Computed values

Within PBEsol, In₃Y₂Ag₃ (P-6m2) is found to have an E_f of -0.07 eV atom⁻¹. TaVCrC (P-3m1) (at 6 GPa) was studied in PET-OMat-S (machine-learned potential), where its mean atomic volume equals 12.3 Å3/atom. WMo (Cmmm) (-2% biaxial strain in the (100) plane) was studied in PBEsol, where its unit-cell edge length a equals 3.190 angstrom, its unit-cell edge length b equals 4.353 angstrom, its c-axis length equals 4.365 angstrom, its ρ_calc equals 15.33 g/cm^3, its mean NN distance equals 2.699 angstrom and its shortest bond length from W to its first coordination sphere equals 2.699 angstrom. Within MACE-MPA-0 (machine-learned potential), Zn2HfSnO6 (R3) (-0.8% biaxial strain in the (10-10) plane) is found to have a mean atomic volume of 11.8 Å3/atom.